We ran HSE06 on r2SCAN geometries on an O atom (bonded to 1 In, 2 Ga and 1 Zn; 3.18 Å from the defect) at an O vacancy holding two H (charge +2; as one H on metal and a hydroxyl; the missing O was bonded to 3 In; nearest metals In at 2.0 Å, In at 2.2 Å, In at 2.2 Å, Ga at 3.0 Å and Zn at 3.1 Å) in In-Ga-Zn oxide (amorphous, 4:2:3 metal atomic ratio) (remark: such values missed their lab check; a learned potential made the glass) and found that its ¹⁷O quadrupolar coupling constant C_Q is -1.82 MHz.

When the initial uptake of (2,4-dimethylpentadienyl)(ethylcyclopentadienyl)ruthenium after the inhibitor acetylacetone (enol) (100 Pa; a full layer wherever it stays) on clean Ru(0001) vs. amorphous SiO2 with 4.1 OH/nm² (precursor at 10 Pa) is calculated with transition-state theory on rev-vdW-DF2//r2SCAN+rVV10 (no better than guessing on published processes) (remark: this method missed its lab check on sticking probabilities; first steps on ideal surfaces, not a film's selectivity; one patch of a glass that a learned potential made; the limits are for a further step that takes 1 s or no time; the slab has a lower form; this approach missed its lab check on selectivity; uptake on Ru(0001) may be too high; uptake on SiO2 is rough), the lower bound on log10(r_uptake on Ru(0001) / r_uptake on SiO2) at 150 °C is -12.8 and the upper bound on log10 of the uptake-rate ratio, Ru(0001) to SiO2, at 150 °C is -3.4.

We ran PBEsol + a wind-force scattering model on the jump of one matrix tungsten atom into an adjacent vacant tungsten site in pentatungsten trisilicide (I4/mcm) (2.87 Å jump with fractional vector 0.15, 0, -0.5, from the 16k W site to an equivalent one) (remark: the same calculation in r2SCAN missed its lab check; its sign is often wrong in transition metals) and found that its electromigration wind-force coefficient K, Z*_wind × ρ, with j parallel to the jump vector (negative = force in the direction of electron flow) is -263 μΩ·cm.

When the reaction MoCl5 → MoCl4* + Cl* at a full inhibitor layer of (dimethylamino)trimethylsilane (bound by SiMe3(NMe2) → SiC5H14N* + ½ H2; 2.0 per nm²) on clean molybdenum (110) surface (1.54 nm² cell, gas at 10 Pa) is calculated with transition-state theory on r2SCAN+rVV10 (remark: not checked against measurements; from a constrained structure, not a true saddle; the inhibitors move aside, over an unknown barrier; with estimated vibrations), the log10 of the site-normalised net rate (s⁻¹) at 250 °C, parallel reactions not considered is 4.1, the log10 of the site-normalised net rate (s⁻¹) at 400 °C, parallel reactions not considered is 4.1 and the log10 of the site-normalised net rate (s⁻¹) at 550 °C, parallel reactions not considered is 4.0.

When t-phase ZrO2 (space group P42/nmc) with 6.25 cation% Ce (clamped to the polar phase's (001) plane at +1% biaxial strain, in its own lowest orientation, one quasi-random Zr30Ce2O64 cell) is calculated with LDA (remark: not checked against measurements), the one third of the trace of the optical dielectric tensor is 5.69.

We ran DD-r2SCAN on iron substituting for aluminum in α-aluminum oxide (R-3c) (in its lowest form at each charge) (remark: not checked against measurements) and found that its V_rel (q = 0) is 4.3 Å³.

We ran ωB97M(2) with measured sublimation enthalpies on the reaction Rh(C2H4)2Cp(g) + 1/2 H2(g) → Rh(s) + CpH(g) + 2 C2H4(g) (remark: the same calculation in ωB97M-V missed its lab check) and found that its ΔrH(298 K) is 0.46 eV.

When one impact of a neutral 15 eV He atom on clean (100) surface of tungsten (incident along the normal, on a line that passes 1.45 Å from W at the top and 1.70 Å from W at the top, slab at 0 K, at the moment of the greatest force on the projectile) is calculated with RPBE on r2SCAN geometries (remark: not checked against measurements; one trajectory, not a mean), the potential energy with respect to the substrate at rest and the projectile at infinite separation is 14.01 eV.

When adsorbed CH3NH2 on Ru(10-15) is calculated with rev-vdW-DF2, the change in zero-point energy upon adsorption is 0.07 eV, the adsorbate net charge from Bader charge analysis is 0.12 e, the work-function difference between the surface with and without the adsorbate, one adsorbate per 1.35 nm² is -0.68 eV and the maximum harmonic vibrational wavenumber of the adsorbate is 3381 1/cm.

When interstitial F in amorphous InGaZnO4 (cooled at 3 K/ps) (at a site where it rests at charge -1 as a fluoride ion, with F bonded to In at 2.17 Å, In at 2.23 Å, Zn at 2.47 Å, Fermi level at the conduction band minimum, against ½F2) is calculated with HISS (remark: a learned potential made the glass; not checked against measurements; one site in one model), the charged-state formation energy (q = -1) is -3.54 eV.

We ran r2SCAN-D4//PBE0-D3(BJ) on the gas-phase reaction SnH3(OMe) → SnH4 + HCHO (remark: not checked against measurements) and found that its ΔrH(298 K) is 104.8 kJ/mol.

We ran PBEsol ΔSCF on r2SCAN+rVV10 geometries on a surface Ge atom (bonded to H and 2 Ge, and to Si of the adsorbate; 0.1 Å above the adsorbate-free surface's top heavy atom) beside reacted SiH2 (inserted into a surface Ge-Si bond) on Si0.5Ge0.5(100)-(2×1), with one H on each dimer atom (coverage 0.82 per nm²) (remark: its lab check passed, but had no case like this; one random arrangement of the alloy; a 3p hole stands in for the 3d one; other products may be lower) and found that its Ge 3d5/2 binding energy (referenced to the vacuum level of the adsorbate-free surface, calibrated to one measured line) is 33.92 eV and its binding energy offset of the germanium 3d5/2 photoemission peak from the substrate's own peak is 0.23 eV.

We ran optB88-vdW//rev-vdW-DF2 on the surface reaction CHCHCCH_ads → CHCHCC_ads + H_ads on CoSi2(110), Co/Si termination (remark: not checked against measurements) and found that its reaction energy at infinite separation of the adsorbed species is 0.98 eV.

We ran rev-vdW-DF2 on atomic oxygen incorporated interstitially in tetragonal WSi2 just below its Si-terminated (112) facet (1.2 O atoms/nm², most stable site up to 2.15 Å deep) (remark: this method missed its lab check on pure metals; a host atom moved far off its site) and found that its energy change on absorbing O from H2O(g) and releasing H2(g) (negative if energetically favourable) is 1.61 eV and its relative energy (on-surface oxygen taken as zero) is 2.64 eV.

We ran PBEsol on lead at a substitutional site in silicon (neutral) and found that its Pb–Si interatomic distance (4 closest Si neighbours) is 2.57 angstrom and its longitudinal force constant ΦL(Pb–Si) for the 4 Si atoms nearest to Pb is 7.5 eV/Å².

When methanesulfonic acid adsorbed on a-SiO2 with a surface OH coverage of 4.1 per nm² (1.45 nm² cell) is calculated with transition-state theory on rev-vdW-DF2//r2SCAN+rVV10 (remark: not checked against measurements; one patch of a glass that a learned potential made; the slab has a lower form), the Ea(molecular desorption, 250 °C) in the Arrhenius rate law is 1.08 eV, the log10[k_des,mol (s⁻¹)] at 150 °C is 5.4, the log10[k_des,mol (s⁻¹)] at 250 °C is 7.8, the log10[k_des,mol (s⁻¹)] at 350 °C is 9.5 and the log10[k_des,mol (s⁻¹)] at 450 °C is 10.7.

When an In atom (bonded to 5 O; 2.12 Å from the defect) at an O vacancy (charge +2; the missing O was bonded to 3 In; nearest metals In at 2.1 Å, In at 2.4 Å, In at 2.5 Å, Ga at 3.1 Å and Zn at 3.5 Å) in In-Ga-Zn oxide (amorphous, 5:1:3 metal atomic ratio) is calculated with LAK on r2SCAN geometries (remark: such values missed their lab check, which had only other elements; a learned potential made the glass), the C_Q(¹¹⁵In) is -129 MHz.

When an O atom (bonded to 1 In and 3 Zn; 2.81 Å from the defect) at an O vacancy (charge +2; the missing O was bonded to 4 Zn; nearest metals Zn at 2.4 Å, Zn at 2.5 Å, Zn at 2.5 Å, Zn at 2.6 Å and Zn at 2.8 Å) in indium zinc oxide (amorphous, 1 In per 3 Zn) is calculated with r2SCAN (remark: such values missed their lab check; a learned potential made the glass; the sign means little, as η is near 1), the ¹⁷O quadrupolar coupling constant C_Q is 1.56 MHz and the quadrupolar asymmetry parameter ηQ is 0.96.

When silicon substituting for beryllium in wurtzite beryllia (P6_3mc) (neutral) is calculated with r2SCAN, the on-site force constant of Si along the softest direction is 24.8 eV/Å², the intermediate principal on-site spring constant k_mid of silicon is 30.0 eV/Å² and the on-site force constant of Si along the stiffest direction is 34.2 eV/Å².

When a C atom (in CH3O; bonded to 3 H and O, and to La of the surface) of reacted MeOH (split into CH3O (on La) and H (on La and O)) on pristine (0001) facet of hexagonal-phase La2O3 (coverage 0.83 per nm²) is calculated with PBEsol ΔSCF on r2SCAN+rVV10 geometries (remark: not checked against measurements; other products may be lower; a little less sure, as it converged slowly), the C 1s CLS (reference: C bonded to 3 H and O in gas-phase MeOH) is -1.75 eV.

We ran PBEsol on the band of the bend of SiH bonded to three C (the highest in wavenumber of 3 such; one mode per cell) at the reacting site after the step SiH4(g) → SiH3* + H* (at two bonded surface atoms (bare Si and bare C)) on otherwise hydrogen-terminated 4H-SiC(11-20) surface (1.1 nm² cell) (remark: not checked against measurements; the product may have lower forms) and found that its absolute IR intensity A per cell (E-field perpendicular to the surface) is 71 km/mol.

We ran rev-vdW-DF2 on the reaction NH* → H* + N* on Mo/N-terminated β-Mo2N(001) (remark: not checked against measurements) and found that its reaction energy at infinite separation of the adsorbed species is -0.07 eV.

We ran HSE06+rVV10 on r2SCAN+rVV10 geometries on isolated lead atom on a free-standing hexagonal BN monolayer with a quadruple vacancy, formed by removing one B atom and the three atoms bonded to it (where it lands, in a periodic sheet of 68 atoms) and found that its E_HOMO vs. vacuum level on the side with the atom is -3.90 eV and its LUMO energy referenced to vacuum at the atom-bearing face is -2.60 eV.

We ran r2SCAN on an O atom (bonded to 2 Ga and 1 Zn at 1.84 to 2.03 Å) in In-Ga-Zn oxide (amorphous, 3:1:1 metal atomic ratio) (defect-free, quenched sample 1) (remark: such values missed their lab check; a learned potential made the glass; the sign means little, as η is near 1) and found that its ¹⁷O quadrupolar coupling constant C_Q is 3.66 MHz and its quadrupolar asymmetry parameter ηQ is 0.97.

When the elementary step SiClF* + * → SiCl* + F* on tetragonal MoSi2(112) with Si termination is calculated with RPBE//rev-vdW-DF2 (remark: not checked against measurements; the surface itself rearranges), the reaction energy at infinite separation of the adsorbed species is -0.29 eV.

We ran r2SCAN on an In atom (bonded to 4 O; 3.45 Å from the defect) at an O vacancy (charge +2; the missing O was bonded to 1 In, 1 Ga and 1 Zn; nearest metals In at 2.3 Å, Zn at 2.5 Å, Ga at 2.7 Å, In at 3.4 Å and In at 3.5 Å) in In-Ga-Zn oxide (amorphous, 1:1:4 metal atomic ratio) (remark: such values missed their lab check, which had only other elements; a learned potential made the glass) and found that its C_Q(¹¹⁵In) is 285 MHz and its quadrupolar asymmetry parameter ηQ is 0.35.

We ran HSE06 on Zr adsorbed on free-standing single-layer 2H-WS2 (remark: such values missed their lab check) and found that its (+/2+) thermodynamic transition level above the valence band edge is 0.40 eV, its (+/2+) thermodynamic transition level below the conduction band edge is 1.96 eV and its absolute (+2/+1) transition level (vacuum level = 0) is -5.71 eV.

We ran r2SCAN on r2SCAN+rVV10 geometries on the reaction Si-O + H2O → Si-OH + H-O of one molecule with one Si-O bond in amorphous phase of Na2Si2O5 (at one 1.57 Å bond picked for a low transition state, with the attacked Si bonded to 4 O, and the leaving O to 1 Si and 3 Na at angles of 119°, 119° and 120° to the bond) (remark: the same calculation in r2SCAN+rVV10 missed its lab check on reaction energies; a learned potential made the glass; other bonds change too; the search is unsure in glasses with a metal; the attacked bond doesn't fully break) and found that its energy change on reaction, starting from the free gas and the gas-free glass (negative when favoured) is -0.19 eV.

When an O atom (bonded to 2 Ga and 1 Zn; 3.11 Å from the defect) at interstitial H (charge -1; as a hydroxyl; nearest metals Ga at 2.5 Å, Zn at 2.5 Å, Ga at 2.6 Å, In at 3.0 Å and Zn at 3.4 Å) in In-Ga-Zn oxide (amorphous, 1:3:2 metal atomic ratio) is calculated with LAK on r2SCAN geometries (remark: such values missed their lab check; a learned potential made the glass; metals trap two of the electrons, and in HSE06 such forms are almost never as stable as charge +1), the ¹⁷O quadrupolar coupling constant C_Q is 4.72 MHz.

We ran r2SCAN on C on S's site next to F on S's site in 2H-MoS2 (P63/mmc) (2H polytype, at the measured lattice, charge -1, atom: C with 3 Mo at 1.94 to 1.99 Å and 1 F at 2.51 Å, part of the defect) and found that its ground-state Bader charge of C is -1.00 e.

We ran rev-vdW-DF2 with HSE06 band edges on Na on Ta's site in Ta3N5 (Cmcm) (on the 4c site with 6 N neighbours at a mean 2.08 Å, with the pure elements as reservoirs) (remark: not checked against measurements) and found that its defect formation energy with EF halfway between the VBM and CBM is 6.33 eV and its ground-state defect charge for EF − EV = Eg/2 is -4 e.

We ran HSE06 on r2SCAN geometries on an O atom (bonded to 3 In and 1 Zn; 3.90 Å from the defect) at interstitial H (charge -1; as a hydroxyl; nearest metals In at 2.4 Å, In at 2.7 Å, In at 2.7 Å, In at 2.7 Å and In at 2.8 Å) in indium zinc oxide (amorphous, 5 In per 1 Zn) (remark: such values missed their lab check; a learned potential made the glass; it may ionize in a larger cell; metals trap two of the electrons, and in HSE06 such forms are almost never as stable as charge +1) and found that its ¹⁷O quadrupolar coupling constant C_Q is 2.82 MHz.